Relaxed structures from a DFT study of these cases:
- the reaction Co(N2H4)* + N2H4(g) → Co(N2H4)2* at a top Co atom (originally bonded to 5 Cl) on CoCl2(10-14)
- the reaction Co(N2H4)2* + 2 Cl* → Co vacancy + CoCl2(N2H4)2(g) at a top Co atom (originally bonded to 5 Cl) on CoCl2(10-14)
- the reaction Co* + 2 Cl* → Co vacancy + CoCl2(g) at a top Co atom (originally bonded to 5 Cl) on CoCl2(10-14)
- the reaction Co* + 2 Cl* + 2 N2H4(g) → Co vacancy + CoCl2(N2H4)2(g) at a top Co atom (originally bonded to 5 Cl) on CoCl2(10-14)
- the etch reaction CoCl2(s) + 2 N2H4(g) → CoCl2(N2H4)2(g) of bulk CoCl2 (R-3m)
- a top Co atom (originally bonded to 5 Cl) carrying 1 N2H4 on CoCl2(10-14)
- a top Co atom (originally bonded to 5 Cl) carrying 2 N2H4 on CoCl2(10-14)

They can include metastable forms and reference structures, such as a clean host or a free molecule. Learned potentials proposed many of the starting structures, and made any amorphous part.

A slab (Cl48Co24H8N4, net moment 72 μB), relaxed in r2SCAN+rVV10 with the first 18 atoms held:
84
Lattice="12.6963 0 0 4.9352 11.6979 0 0 0 27.5" pbc="T T F"
Cl 12.586 0.162 6.004
Cl 2.826 2.115 6
Cl 5.766 4.064 6.002
Cl 8.706 6.013 6.003
Cl 11.646 7.96 6.004
Cl 14.584 9.909 6.005
Cl 7.898 0.851 6.411
Cl 10.836 2.801 6.411
Cl 13.774 4.753 6.413
Cl 4.016 6.702 6.414
Cl 6.955 8.65 6.414
Cl 9.894 10.598 6.411
Co 10.335 0.365 6.519
Co 13.272 2.317 6.518
Co 3.514 4.268 6.518
Co 6.454 6.216 6.52
Co 9.395 8.165 6.52
Co 12.332 10.114 6.519
Co 7.807 0.992 8.811
Co 10.744 2.955 8.836
Co 13.664 4.921 8.844
Co 3.899 6.872 8.835
Co 6.84 8.82 8.816
Co 9.782 10.758 8.796
Cl 10.205 0.566 8.858
Cl 5.424 1.412 8.861
Cl 13.14 2.524 8.857
Cl 8.358 3.336 8.9
Cl 3.371 4.483 8.856
Cl 11.286 5.295 8.911
Cl 6.308 6.434 8.854
Cl 14.215 7.277 8.901
Cl 9.252 8.38 8.851
Cl 4.454 9.227 8.892
Cl 12.195 10.314 8.858
Cl 7.401 11.18 8.871
Cl 6.807 8.922 11.237
Cl 9.716 10.853 11.231
Cl 7.736 1.059 11.271
Co 5.344 1.517 11.282
Cl 2.966 1.946 11.317
Cl 10.684 3.032 11.3
Co 8.304 3.422 11.347
Cl 5.89 3.865 11.327
Cl 13.61 5.001 11.291
Cl 8.794 5.783 11.296
Cl 3.846 6.956 11.268
Co 14.137 7.398 11.344
Co 4.408 9.312 11.337
Co 7.332 11.268 11.316
Cl 0.013 0.015 11.38
Co 11.227 5.388 11.397
Cl 11.733 7.722 11.366
Cl 14.744 9.766 11.507
H 12.378 10.076 12.449
N 12.05 10.033 13.413
H 11.197 10.593 13.462
Co 8.752 6.164 13.599
Co 12.794 0.293 13.712
Cl 5.33 1.539 13.72
Co 2.946 2.158 13.66
Co 5.914 4.093 13.665
Cl 14.071 7.464 13.731
Cl 4.574 9.368 13.719
Cl 8.213 3.497 13.753
Cl 11.029 5.554 13.842
Cl 7.341 11.421 13.772
Cl 9.26 8.353 13.87
Co 11.616 8.031 13.959
H 13.155 11.631 14.022
Cl 13.427 2.476 14.156
Co 14.95 9.69 14.185
N 13.072 10.634 14.229
Cl 3.703 4.256 14.275
Cl 6.55 6.223 14.262
Cl 10.781 0.332 14.723
H 12.739 10.521 15.19
H 4.043 8.048 15.962
H 15.379 7.208 16.168
Cl 11.886 8.415 16.184
N 15.11 9.177 16.179
N 15.899 8.002 16.534
H 14.158 8.977 16.508
H 15.461 9.936 16.759

A slab (Cl48Co24H8N4, net moment 72 μB), relaxed in r2SCAN+rVV10 with the first 18 atoms held:
84
Lattice="12.6963 0 0 4.9352 11.6979 0 0 0 27.5" pbc="T T F"
Cl 12.586 0.162 6.004
Cl 2.826 2.115 6
Cl 5.766 4.064 6.002
Cl 8.706 6.013 6.003
Cl 11.646 7.96 6.004
Cl 14.584 9.909 6.005
Cl 7.898 0.851 6.411
Cl 10.836 2.801 6.411
Cl 13.774 4.753 6.413
Cl 4.016 6.702 6.414
Cl 6.955 8.65 6.414
Cl 9.894 10.598 6.411
Co 10.335 0.365 6.519
Co 13.272 2.317 6.518
Co 3.514 4.268 6.518
Co 6.454 6.216 6.52
Co 9.395 8.165 6.52
Co 12.332 10.114 6.519
Co 7.8 1.005 8.809
Co 10.736 2.968 8.834
Co 13.665 4.915 8.841
Co 3.911 6.855 8.832
Co 6.852 8.806 8.825
Co 9.774 10.767 8.792
Cl 10.2 0.585 8.855
Cl 5.407 1.424 8.874
Cl 13.133 2.526 8.861
Cl 8.347 3.359 8.904
Cl 3.373 4.464 8.855
Cl 11.281 5.314 8.925
Cl 6.327 6.414 8.854
Cl 14.218 7.25 8.868
Cl 9.262 8.382 8.854
Cl 4.488 9.197 8.891
Cl 12.182 10.327 8.854
Cl 7.392 11.177 8.897
Cl 14.773 9.716 11.225
Cl 9.71 10.864 11.232
Cl 7.727 1.084 11.26
Co 5.33 1.534 11.292
Cl 10.676 3.049 11.292
Co 8.301 3.45 11.342
Cl 13.611 5.022 11.291
Cl 3.86 6.909 11.258
Co 14.16 7.428 11.305
Cl 6.817 8.907 11.253
Co 7.307 11.258 11.342
Cl 2.941 1.942 11.371
Cl 5.887 3.877 11.364
Co 11.239 5.412 11.396
Cl 8.816 5.815 11.393
Cl 11.734 7.769 11.435
Co 4.399 9.272 11.365
Cl 4.936 11.681 11.482
H 11.227 10.322 12.936
H 13.478 10.37 12.884
Cl 5.334 1.534 13.735
Co 2.751 2.011 13.706
Co 5.778 3.964 13.713
Co 8.708 5.948 13.739
Cl 14.083 7.484 13.709
Cl 4.566 9.274 13.746
Cl 8.223 3.49 13.77
N 11.72 9.968 13.758
N 13.058 10.51 13.809
Cl 7.374 11.323 13.79
Cl 11.128 5.475 13.85
Co 17.544 11.626 13.865
Co 11.648 7.881 14
H 13.022 11.52 13.954
Cl 13.232 2.147 14.317
Cl 3.529 4.106 14.319
Cl 6.445 6.087 14.304
Cl 9.299 8.099 14.297
H 11.226 10.311 14.578
Co 14.378 9.503 15.108
Cl 15.541 11.682 15.071
H 3.252 6.818 15.847
Cl 12.455 8.586 16.235
H 3.931 8.889 16.161
N 15.674 8.689 16.459
H 14.63 7.03 16.746
N 15.624 7.249 16.71
H 15.582 9.127 17.373

A slab (Cl48Co24H8N4, net moment 72 μB), relaxed in r2SCAN+rVV10 with the first 18 atoms held:
84
Lattice="12.6963 0 0 4.9352 11.6979 0 0 0 27.5" pbc="T T F"
Cl 12.586 0.162 6.004
Cl 2.826 2.115 6
Cl 5.766 4.064 6.002
Cl 8.706 6.013 6.003
Cl 11.646 7.96 6.004
Cl 14.584 9.909 6.005
Cl 7.898 0.851 6.411
Cl 10.836 2.801 6.411
Cl 13.774 4.753 6.413
Cl 4.016 6.702 6.414
Cl 6.955 8.65 6.414
Cl 9.894 10.598 6.411
Co 10.335 0.365 6.519
Co 13.272 2.317 6.518
Co 3.514 4.268 6.518
Co 6.454 6.216 6.52
Co 9.395 8.165 6.52
Co 12.332 10.114 6.519
Co 7.807 0.992 8.812
Co 10.743 2.955 8.835
Co 13.666 4.92 8.841
Co 3.899 6.871 8.836
Co 6.838 8.821 8.817
Co 9.782 10.757 8.796
Cl 10.204 0.565 8.859
Cl 5.424 1.412 8.862
Cl 13.14 2.523 8.856
Cl 8.357 3.337 8.897
Cl 3.373 4.482 8.855
Cl 11.288 5.296 8.906
Cl 6.308 6.435 8.854
Cl 14.218 7.275 8.903
Cl 9.251 8.38 8.851
Cl 4.45 9.226 8.896
Cl 12.196 10.315 8.859
Cl 7.399 11.179 8.869
Cl 6.804 8.922 11.239
Cl 9.713 10.855 11.231
Cl 7.737 1.067 11.276
Co 5.344 1.518 11.283
Cl 2.966 1.947 11.316
Cl 10.681 3.036 11.297
Co 8.303 3.432 11.341
Cl 5.889 3.868 11.319
Cl 13.615 4.99 11.285
Cl 8.802 5.792 11.295
Cl 3.847 6.954 11.271
Co 4.404 9.311 11.341
Co 7.329 11.269 11.313
Cl 0.01 0.013 11.372
Co 11.234 5.393 11.384
Co 14.141 7.387 11.353
Cl 11.748 7.724 11.358
Cl 14.733 9.76 11.519
H 12.265 10.052 12.471
N 11.976 10.009 13.447
H 11.116 10.552 13.526
Co 8.743 6.15 13.604
Co 12.778 0.283 13.706
Cl 5.33 1.551 13.719
Co 2.935 2.154 13.659
Co 5.896 4.108 13.655
Cl 14.074 7.435 13.74
Cl 4.561 9.379 13.723
Cl 8.209 3.534 13.754
Cl 11.05 5.555 13.83
Cl 7.337 11.42 13.767
Cl 9.264 8.338 13.92
Co 11.624 7.985 13.995
H 13.094 11.624 13.982
Cl 13.416 2.464 14.157
Cl 6.524 6.248 14.221
Co 14.911 9.7 14.163
N 13.021 10.633 14.218
Cl 3.686 4.258 14.268
Cl 10.732 0.354 14.658
H 12.714 10.545 15.19
H 3.945 7.966 15.867
Cl 11.956 8.446 16.209
N 15.127 9.23 16.163
H 15.254 7.252 16.283
N 15.866 8.027 16.524
H 14.18 9.088 16.534
H 15.54 9.988 16.7

A slab (Cl48Co24H8N4, net moment 72 μB), relaxed in r2SCAN+rVV10 with the first 18 atoms held:
84
Lattice="12.6963 0 0 4.9352 11.6979 0 0 0 27.5" pbc="T T F"
Cl 12.586 0.162 6.004
Cl 2.826 2.115 6
Cl 5.766 4.064 6.002
Cl 8.706 6.013 6.003
Cl 11.646 7.96 6.004
Cl 14.584 9.909 6.005
Cl 7.898 0.851 6.411
Cl 10.836 2.801 6.411
Cl 13.774 4.753 6.413
Cl 4.016 6.702 6.414
Cl 6.955 8.65 6.414
Cl 9.894 10.598 6.411
Co 10.335 0.365 6.519
Co 13.272 2.317 6.518
Co 3.514 4.268 6.518
Co 6.454 6.216 6.52
Co 9.395 8.165 6.52
Co 12.332 10.114 6.519
Co 7.783 1.007 8.788
Co 10.748 2.938 8.811
Co 13.684 4.9 8.828
Co 3.913 6.877 8.844
Co 6.836 8.832 8.847
Cl 12.184 10.325 8.85
Co 9.77 10.765 8.825
Cl 10.198 0.563 8.857
Cl 5.404 1.42 8.858
Cl 13.145 2.513 8.856
Cl 8.363 3.36 8.851
Cl 3.386 4.481 8.856
Cl 11.295 5.286 8.886
Cl 6.312 6.442 8.86
Cl 14.227 7.247 8.893
Cl 9.243 8.382 8.857
Cl 4.46 9.232 8.914
Cl 7.391 11.174 8.912
Cl 7.724 1.105 11.216
Co 5.342 1.516 11.302
Cl 2.989 1.975 11.334
Cl 10.675 3.015 11.268
Co 8.283 3.475 11.267
Cl 5.916 3.902 11.31
Cl 13.62 4.977 11.279
Co 11.243 5.374 11.324
Cl 8.834 5.82 11.313
Cl 3.852 6.964 11.291
Cl 11.746 7.737 11.293
Cl 6.779 8.927 11.3
Cl 14.646 9.676 11.339
Cl 9.731 10.865 11.257
Co 14.169 7.323 11.354
Co 4.385 9.369 11.368
Co 7.331 11.288 11.387
Cl 0.033 0.027 11.499
H 10.176 0.35 12.489
N 9.876 0.261 13.459
H 8.991 0.765 13.532
Co 11.63 7.978 13.616
Cl 5.37 1.643 13.734
Co 2.944 2.159 13.687
Cl 8.285 3.496 13.712
Co 5.846 4.055 13.657
Cl 11.143 5.486 13.749
Co 8.781 6.016 13.653
Cl 4.263 9.473 13.748
Cl 13.999 7.455 13.804
Co 14.555 9.897 13.83
Cl 7.433 11.434 13.796
H 10.921 1.903 14.015
Cl 12.179 10.177 14.021
Cl 13.477 2.491 14.24
Cl 3.648 4.315 14.225
Cl 9.413 8.161 14.2
Co 0.138 0.139 14.251
N 10.877 0.912 14.261
Cl 6.575 6.161 14.259
H 10.535 0.843 15.227
N 14.818 10.179 15.895
H 15.823 10.319 16.084
H 13.182 11.287 16.14
H 14.524 9.353 16.414
N 14.166 11.372 16.375
Cl 5.047 11.424 16.476
H 14.254 11.431 17.385
